When monoclinic Li₃LaAgAu₃ (space group Cm) is calculated with DFT (r2SCAN) (remark: doubtful: it includes the strain energy of another functional's geometry), the alloy formation enthalpy from the R-3m parent compounds Li₃LaAg₄ and Li₃LaAu₄ is -28.51 meV atom⁻¹.